Calculated properties

Within rev-vdW-DF2, S₄Y₂Zn thiospinel is found to have a ΔEf of -1.83 eV/atom.

Within PBE, a neutral vacant Nb site (next to 3 C and 3 N) in CN₂Nb₂W [P3m1] (24-site supercell, all Δμ = 0 relative to the elemental phases) is found to have a ΔEf of 4.09 eV.